Simulation summary

Within GW (G₀W₀@r2SCAN), B₂BeNa₂O₅ [No. 15] (start: r²SCAN) is found to have a calculated band gap of 8.55 eV.

BaO₁₂Sc₂Se₄ [No. 2] was studied in DFT-r2SCAN, where its density equals 4.05 g/cm³, its energy above competing phases equals -22 meV/atom and its cohesive energy equals 4.83 eV/atom.